First-principles data

Calculations on the B_Ga–Ga_As complex in zincblende GaAs (charge +1, spin 1/2, about Cs symmetry, nucleus: As with 4 Ga at 2.44 to 2.47 Å, 4.04 Å from the atom with the most spin, mean of 2 alike) with r²SCAN on HSE06 geometries (remark: probably depends on the cell's size; the isotropic part lacks core polarization; in a test radical the isotropic part was over 25% off the all-electron value) yield an isotropic ⁷⁵As hyperfine coupling a of 48.3 MHz and an axial ⁷⁵As hyperfine coupling b (A∥ = a + 2b) of 26.4 MHz.